Q: What does r2SCAN meta-GGA give for tetragonal Ag₂InBSe₄ [#82]?
A: The cv at 298 K is 0.278 J/(g K).

Q: What does r2SCAN meta-GGA give for monoclinic Zn₂P₂S₇ [#5]?
A: The cv at 298 K is 0.560 J/(g K).

Task: estimate the r2SCAN+U result for FeVO4 [Cmcm].
Answer: cv at 298 K 0.639 J/(g K)

Q: What does r2SCAN meta-GGA give for tetragonal B₂AsP [#122]?
A: The cv at 298 K is 0.493 J/(g K).

Task: estimate the r2SCAN meta-GGA result for monoclinic Cu₂CdSiSe₃S [#8].
Answer: cv at 298 K 0.343 J/(g K)

Q: What does r2SCAN meta-GGA give for orthorhombic CaMg₂WN₄ [#31]?
A: The cv at 298 K is 0.441 J/(g K).

Task: estimate the r2SCAN meta-GGA result for LiTaO2 [P63/mmc].
Answer: cv at 298 K 0.341 J/(g K)

Task: estimate the r2SCAN+rVV10 result for monoclinic Sb₂S₃ [#12].
Answer: cv at 298 K 0.342 J/(g K)